Computed values

* ceria (CeO2) (space group Fm-3m), (110) surface, 9.5 Å film: DFT (r2SCAN) calculated bandgap 1.8 eV; vs experiment: bulk CeO2 (cubic, Fm-3m): band gap = 3.2 eV